Calculations on Sn3CSi6 (Cm) with HSE06 yield an energy of formation of 0.26 eV/atom.
Calculations on Ta3Ti3Ge2Si (P-62m) with HSE06 yield an energy of formation of -0.63 eV/atom.
With SOGGA, we obtain for Hf3MoC4 (Cmmm) an energy of formation of -0.77 eV/atom.
Calculations on ordered Hf0.5Zr0.5Mn2 (F-43m) with AM05 (remark: doubtful: it includes the strain energy of another functional's geometry) yield an energy of formation of -0.26 eV/atom.
With MACE-MPA-0+D3(BJ) (machine-learned potential), we obtain for CsRbH4P2 (Pm) (remark: doubtful: it relaxed to a cell whose proportions differ from the given one's by over 8%) an energy of formation of -0.36 eV/atom.
With RPA@PBEsol, we obtain for Zr2RhHg (P4/mmm) (remark: doubtful: it includes the strain energy of another functional's geometry) an energy of formation of -0.48 eV/atom.
With r2SCAN, we obtain for Pt3Ag2Cu (P-3m1) an energy of formation of -0.12 eV/atom.
With AM05, we obtain for ordered RhGa0.25Al0.75 (P4/mmm) (remark: doubtful: it includes the strain energy of another functional's geometry) an energy of formation of -1.00 eV/atom.
With PBEsol, we obtain for BaAlGa2Si (I4mm) an energy of formation of -0.37 eV/atom.
Calculations on GaZn5 (P-6m2) with r2SCAN yield an energy of formation of 0.06 eV/atom.
With PBEsol, we obtain for Sc3Au2Zn3 (P-62m) an energy of formation of -0.51 eV/atom.
With LAK, we obtain for InGaBAlSb4 (Pm) (remark: doubtful: it includes the strain energy of another functional's geometry) an energy of formation of 0.05 eV/atom.
Calculations on Al4NP2Sb (P-4m2) with r2SCAN yield an energy of formation of -0.54 eV/atom.
Calculations on In3Al2NAs4 (R3m) with LDA (remark: doubtful: it includes the strain energy of another functional's geometry) yield an energy of formation of -0.25 eV/atom.
With LDA, we obtain for Sn2Ge2S3Te (Pm) (remark: doubtful: it includes the strain energy of another functional's geometry) an energy of formation of -0.32 eV/atom.
Calculations on InCu (P63/mmc) with optB88-vdW yield an energy of formation of 0.03 eV/atom.
Calculations on Sc4PtAg3 (P4/mmm) with MS0 yield an energy of formation of -0.65 eV/atom.
Calculations on Mg2Pd3Ga (P-3m1) with OFR2 yield an energy of formation of -0.68 eV/atom.
With RPA@r2SCAN, we obtain for LiTlRuH6 (P312) an energy of formation of 0.10 eV/atom.
Calculations on Nb2SnS3Se3 (P3m1) with r2SCAN (remark: doubtful: it includes the strain energy of another functional's geometry) yield an energy of formation of -0.81 eV/atom.
With SevenNet-l3i5 (machine-learned potential), we obtain for BeAg2TiO4 (I-42m) an energy of formation of -1.76 eV/atom.
With mBEEF, we obtain for Sn2TeSe4S2 (C2) (remark: doubtful: it includes the strain energy of another functional's geometry) an energy of formation of -0.20 eV/atom.
Calculations on ordered Ta3Al0.5Ga0.5 (Pm-3) with MACE-MPA-0 (machine-learned potential) yield an energy of formation of -0.17 eV/atom.
Calculations on HfTaCu (P4/nmm) with r2SCAN yield an energy of formation of -0.07 eV/atom.